DFT results

compound & case & functional & remark & result \\
\hline
gas-phase reaction CuCl(NCMe) → CuCl + MeCN & NCMe: acetonitrile & ωB97M-V//PBE0-D3(BJ) & this method missed its lab check; unsure, as CCSD(T) disagrees & bond dissociation enthalpy, ΔH_298 159.5 kJ mol⁻¹; reaction Gibbs energy, ΔrG, at T = 298 K and p = 1 bar 116 kJ mol⁻¹; reaction Gibbs energy, ΔrG, at T = 500 K and p = 1 bar 85 kJ mol⁻¹; reaction Gibbs energy, ΔrG, at T = 700 K and p = 1 bar 55 kJ mol⁻¹ \\
gas-phase reaction Ga(dmap)3 → Ga(dmap)2 + dmap & dmap: 1-dimethylamino-2-propoxo & ωB97M-V//PBE0-D3(BJ) & not checked against measurements & bond dissociation enthalpy, ΔH_298 404.5 kJ mol⁻¹; reaction Gibbs energy, ΔrG, at T = 298 K and p = 1 bar 337 kJ mol⁻¹; reaction Gibbs energy, ΔrG, at T = 500 K and p = 1 bar 289 kJ mol⁻¹; reaction Gibbs energy, ΔrG, at T = 700 K and p = 1 bar 241 kJ mol⁻¹ \\
gas-phase reaction Hf(NMe2)3(OiPr) → Hf(NMe2)2(OiPr) + NMe2 & - & r2SCAN-D4//PBE0-D3(BJ) & not checked against measurements & bond dissociation enthalpy, ΔH_298 362.5 kJ mol⁻¹ \\
gas-phase reaction SbMe2Ph → SbMe2 + Ph & - & r2SCAN-D4//PBE0-D3(BJ) & not checked against measurements & bond dissociation enthalpy, ΔH_298 264.6 kJ mol⁻¹ \\
gas-phase reaction PtF3 → PtF2 + F & - & PBE0-D3(BJ) & not checked against measurements; spin-orbit coupling is treated only roughly & bond dissociation enthalpy, ΔH_298 218.8 kJ mol⁻¹; ΔS_rxn at 298 K and 1 bar 101 J/(mol K) \\
gas-phase reaction Hf(CH2Ph)(NMe2)3 → Hf(NMe2)3 + CH2Ph & - & CCSD(T)//PBE0-D3(BJ) & not checked against measurements & bond dissociation enthalpy, ΔH_298 302.2 kJ mol⁻¹ \\
gas-phase reaction SnMe3(OCH2CF3) → SnMe3 + OCH2CF3 & - & r2SCAN-D4//PBE0-D3(BJ) & not checked against measurements & bond dissociation enthalpy, ΔH_298 342.1 kJ mol⁻¹ \\
gas-phase reaction MoCl4(OH) → MoCl4 + OH & - & ωB97M(2)//PBE0-D3(BJ) & not checked against measurements & bond dissociation enthalpy, ΔH_298 255.3 kJ mol⁻¹ \\